Simulation summary

Formula & Space group & Case & Functional & Remark & Decrease in the lattice contribution to the thermal conductivity at room temperature [%] & Excess thermal resistivity at room temperature [m K/kW] \\
\hline
zinc oxide & - & Mg in an interstitial position, q = +2, defect density 1×10²⁰ cm⁻³, without phonon-carrier scattering, orientational average & r²SCAN + T-matrix and Boltzmann transport & this method missed its lab check on dopants that give free carriers; the defect's scattering is probably a little low; rough, as an atom is too loosely held to be harmonic & 45 & 17 \\
MgO & Fm-3m & interstitial P, charge -1, no free-carrier scattering, 1e20 defects/cm³ & r²SCAN + T-matrix and Boltzmann transport & this method missed its lab check on dopants that give free carriers; the defect's scattering is probably a little low & 42 & 14 \\
zinc-blende boron phosphide & - & Al in an interstitial position, defect charge +2, spin moment 1 μ_B, 1×10²⁰ defects per cm³, phonon-electron scattering not included & r²SCAN + T-matrix and Boltzmann transport & this method missed its lab check on dopants that give free carriers; leaves out scattering by the defect's spin or reorientation; the force constants are rough; sensitive to a small gap between the defect's levels & 53 & 2.4 \\
C & Fd-3m & interstitial Cu, neutral, 1 unpaired electron, 1e20 defects/cm³ & PBEsol (partly with r²SCAN force constants) + T-matrix and Boltzmann transport & the same calculation in r2SCAN missed its lab check; leaves out scattering by the defect's spin or reorientation; rough, as its electronic state depends on the k-points; the force constants are rough & 86 & 2.7 \\
wurtzite AlN & P63mc & Mo on Al's site, charge -1, 4 unpaired electrons, no free-carrier scattering, 1e20 defects/cm³, averaged over directions & r²SCAN + T-matrix and Boltzmann transport & this method missed its lab check on dopants that give free carriers; the defect's scattering is probably a little low; leaves out scattering by the defect's spin or reorientation; rough, as an atom is too loosely held to be harmonic & 70 & 6.8 \\
α-Ga2O3 & R-3c & Ni on Ga's site, charge -1, 2 unpaired electrons, no free-carrier scattering, 1e20 defects/cm³, averaged over directions & r²SCAN + T-matrix and Boltzmann transport & this method missed its lab check on dopants that give free carriers; the defect's scattering is probably a little low; leaves out scattering by the defect's spin or reorientation & 1.6 & 1.0 \\
alpha-Al2O3 & R-3c & Zr on Al's site, neutral, 1 unpaired electron, 1e20 defects/cm³, averaged over directions & HSE06 (partly with r²SCAN force constants) + T-matrix and Boltzmann transport & the same calculation in r2SCAN missed its lab check; leaves out scattering by the defect's spin or reorientation & 30 & 11 \\
ZnInGaO4 & R3m & Pb on Zn's site, ordered model, charge +2, no free-carrier scattering, 1e20 defects/cm³, averaged over directions & HSE06 (partly with r²SCAN force constants) + T-matrix and Boltzmann transport & the same calculation in r2SCAN missed its lab check on dopants that give free carriers; the defect's scattering is probably a little low; the real, disordered material conducts heat much less well; probably a little high, from the phonon mesh & 31 & 18 \\